DFT results

Q: What does DFT-r2SCAN give for ErHgSn (No. 186)?
A: The calculated density is 11.03 g cm⁻³, the decomposition energy (negative if stable) is 101 meV atom⁻¹ and the density of states at the Fermi level is 0.34 per eV per atom.